DFT results

- TaNb5N6 (R32): SevenNet-l3i5 (machine-learned potential) shear modulus (VRH average) 184.0 GPa, Young's modulus (Voigt–Reuss–Hill average) 467.2 GPa, C11 550.2 GPa, C12 252.1 GPa, C13 155.2 GPa, C33 832.5 GPa
- Zr$_6$C$_5$ (C2/m): MACE-MPA-0 (machine-learned potential) (remark: without LO-TO splitting) ω$_{max}$(Γ) 629 1/cm
- LiTiRuSb (F$\bar{4}$3m): optPBE-vdW enthalpy of formation -0.5 eV atom⁻¹
- LiFe$_2$SiP (I4mm): PBEsol mean density of states in a window of roughly ±0.2 eV centred on E$_F$ 0.561 states/eV per atom, shear modulus (VRH average) 61.27 GPa, Young's modulus (Voigt–Reuss–Hill average) 160.7 GPa, C11 220.3 GPa, C12 93.85 GPa, C13 105.1 GPa
- KNaS (P4/nmm): revPBE0 computed bandgap 4.1 eV
- RuNi5Sn2 (I4/mmm): PBEsol+DMFT largest persistent d-electron local moment in the paramagnet 0.330 μB, largest instantaneous d-shell magnetic moment 1.486 μB, quasi-particle mass in units of the bare band mass 1.668
- Ru$_3$WO$_8$ (Immm): LDA mean density of states in a window of roughly ±0.4 eV centred on E$_F$ 0.506 states/eV per atom
- PtNiB2 (Pmn21), on the lattice of CoNiB2: r2SCAN+rVV10 mean density of states in a window of roughly ±0.2 eV centred on E$_F$ 0.315 states/eV per atom
- spinel MgV$_2$O$_4$, +3% (001) biaxial strain, out-of-plane dimension fixed: r²SCAN (remark: not the ground state; doubtful: the result may have an error that comes from the set-up or the analysis; without LO-TO splitting) ω$_{max}$(Γ) 636 1/cm
- molybdenum disilicide (P4/mmm), at the lattice parameters of MoAl$_2$: PBEsol (remark: doubtful) ⟨v$_F$⟩ 6.637 10⁵ m/s
- NbIrPb (F$\bar{4}$3m): MACE-MPA-0 (machine-learned potential) enthalpy of formation -0.1 eV atom⁻¹
- TaCu$_2$In (Fm$\bar{3}$m): PBEsol incompressibility 162 GPa